| compound | space group | theory | E_mix (ref. Ni₃AgCu₂Sn₂ and Ni₃AgCo₂Sn₂, both Pm) [meV/atom] |
|---|---|---|---|
| monoclinic Sn₂CuCoAgNi₃ | Pm, #6 | PET-OMat-S (machine-learned potential) | 18.94 |